First-principles data

Crystal & Space group & System & Method & Theoretical band-gap energy [eV] \\
\hline
ordered BaGa$_2$Se$_{0.5}$S$_{1.5}$Te$_2$ & Pm & - & r2SCAN & 1.58 \\
HfSSe$_3$Sn & P3m1 & P = 1.5 GPa & HISS & 1.45 \\
WMoRuPt intermetallic & Pmmm & same cell size and shape as NbMoRuPt & PBEsol & 0.00 \\
ordered Cd$_{0.5}$Hg$_{0.5}$S & R3m & P = 6 GPa & PBEsol & 0.15 \\
ZnCd$_2$S$_3$ (zinc cadmium sulfide) & P$\bar{3}$m1 & - & LDA+U & 0.00 \\
Mo$_3$S$_3$Se$_2$Te & Cm & - & HSEsol & 1.29 \\
GeO$_4$Ti & I4$_1$/a & - & MS1 & 3.05 \\
MoPt$_2$Au$_2$ intermetallic & P$\bar{3}$m1 & +2% strain along [1$\bar{1}$00], no Poisson relaxation & optB86b-vdW & 0.00 \\